Computed values

lanthanum indate (P6$_3$cm), single In ↔ La site swap, charge: 0
functional: r2SCAN
formation energy of a close antisite pair: 1.15 eV

Ba$_3$Ti$_2$O$_7$ (Fmm2), Nb$_{Ti}$
functional: r²SCAN with HSE06 band edges
remark: further charges may be stable
number of unpaired spins in charge state +1: 0.00
number of unpaired spins in charge state 0: 1

phase III thallium(I) nitrate, (100) surface plane, terminated by O over O and NO$_2$, from the bulk band edges
functional: HSE06
ionization energy: 7.56 eV

BaAlNbO$_5$ (C2/c), K$_{Ba}$
functional: HSE06
remark: further charges may be stable
ε(+/0) − E$_v$: 0.56 eV
E$_c$ − ε(+/0): 3.92 eV
ε(0/-) − E$_v$: 0.79 eV
E$_c$ − ε(0/-): 3.69 eV